hybrid DFT (HSE06) gives the neutral Al vacancy (2-fold site) in BaPd$_2$Al$_9$ in P6/mmm, #191 (24-atom cell, from the pure elements) (remark: doubtful: it includes the strain energy of another functional's geometry) a formation energy of 0.22 eV.
r2SCAN+D3(BJ)-ATM predicts that the point defect V_P^× (site 5 of 7) in InGaAl5P7 in R3m, rhombohedral (42-atom cell, from the pure elements) (remark: doubtful: it includes the strain energy of another functional's geometry) has a formation energy of 4.63 eV.
BEEF-vdW predicts that a neutral B vacancy in SrPd3CuB in P6/mmm (36-atom cell, from the pure elements) (remark: doubtful: it includes the strain energy of another functional's geometry) has a formation energy of 0.26 eV.
DFT (r2SCAN) gives neutral antisite Pt on the Si sublattice in CaPt$_2$GeSi in P4/nmm, #129 (30-atom cell, from the pure elements) (remark: doubtful) a formation energy of 1.46 eV.
DFT (LDA) gives the neutral Ta vacancy (site 2 of 5) in Ta$_{14}$WMo in P4/mmm, #123 (32-atom cell, from the pure elements) (remark: doubtful: it includes the strain energy of another functional's geometry) a formation energy of 3.73 eV.
DFT-PBEsol predicts that neutral antisite Ti on the Cu sublattice (site 2 of 2) in Ti$_5$Cu$_3$ in P4/mmm, #123 (32-atom cell, Cu-rich) has a formation energy of 0.80 eV.
DFT (LDA) gives the neutral Ti vacancy (11-fold site) in Ti$_2$Al in P6$_3$/mmc, #194 (36-atom cell, Al-rich) (remark: doubtful: it includes the strain energy of another functional's geometry) a formation energy of 1.60 eV.
hybrid DFT (HSE06) predicts that neutral antisite Au on the Y sublattice in YAu$_6$Al in C2/m, #12 (32-atom cell, from the pure elements) (remark: doubtful: it includes the strain energy of another functional's geometry) has a formation energy of 2.91 eV.
DFT (r2SCAN) gives the neutral O vacancy (3-fold site) in Hf$_3$SiO$_8$ in P$\bar{4}$3m, #215 (48-atom cell, from the pure elements) a formation energy of 6.60 eV.
DFT (r2SCAN) gives a neutral Sb vacancy (site 1 of 2) in Ga7P2As3Sb2 in P1 (28-atom cell, from the pure elements) a formation energy of 2.99 eV.
r2SCAN+rVV10 predicts that the neutral Sc vacancy in ScNiAlO$_4$ in Imma, #74 (28-atom cell, from the pure elements) (remark: not the ground state; doubtful: it includes the strain energy of another functional's geometry) has a formation energy of 12.70 eV.
r2SCAN+SOC gives neutral antisite Ga on the Mg sublattice in Mg$_6$Ga$_5$N in R$\bar{3}$c, #167 (24-atom cell, from the pure elements) (remark: doubtful: it includes the strain energy of another functional's geometry) a formation energy of 1.12 eV.
PET-OMat-S (machine-learned potential) gives the neutral Pt vacancy (next to 4 Ga and 8 Pt) in HfPt$_6$Ga in P4/mmm, #123 (32-atom cell, from the pure elements) a formation energy of 1.26 eV.
MACE-MPA-0 (machine-learned potential) gives a neutral C interstitial in Ti5Te8 in C2/m (26-atom cell, Te-rich) a formation energy of 1.80 eV.
SevenNet-0 (machine-learned potential) predicts that the neutral N vacancy (site 3 of 3) in InGa$_6$N$_7$ in R3, #146 (28-atom cell, from the pure elements) has a formation energy of 4.00 eV.
PET-OMat-S (machine-learned potential) predicts that the neutral Mg vacancy in Mg$_2$Sc$_3$Ni$_3$ in P6$_3$/mcm, #193 (32-atom cell, from the pure elements) has a formation energy of 1.41 eV.
r2SCAN+D3(BJ)-ATM gives a neutral F interstitial in Sn4GeSi3 in Amm2 (32-atom cell, from the pure elements) a formation energy of -2.31 eV.
DFT-PBEsol predicts that a neutral In-on-Sn antisite (5-fold site) in Ba2In4GeSn3 in P-4m2 (30-atom cell, from the pure elements) has a formation energy of -0.04 eV.
DFT (LDA) gives the neutral Al vacancy in GaAlAs$_2$ in Cm, #8 (40-atom cell, from the pure elements) (remark: doubtful: it includes the strain energy of another functional's geometry) a formation energy of 1.75 eV.
DFT-PBEsol gives a neutral H interstitial in ZrTiGe2O8 in Cm (36-atom cell, from the pure elements) a formation energy of 0.51 eV.
DFT (r2SCAN) gives a neutral Mg vacancy (12-fold site) in Mg3Ag7Ga2 in I4/mmm (24-atom cell, from the pure elements) a formation energy of 1.52 eV.
DFT (r2SCAN) gives the neutral Si vacancy (4-fold site) in Ca$_2$Pt$_4$GaSi$_3$ in P$\bar{4}$m2, #115 (40-atom cell, from the pure elements) a formation energy of 1.37 eV.
DFT-PBEsol gives a neutral C interstitial in YNi3AlB in P6/mmm (36-atom cell, from the pure elements) a formation energy of 2.05 eV.
DFT (r2SCAN) gives neutral antisite Ti on the Ta sublattice in Ti$_2$TaAg$_3$Al$_6$ in I4mm, #107 (48-atom cell, from the pure elements) a formation energy of -0.32 eV.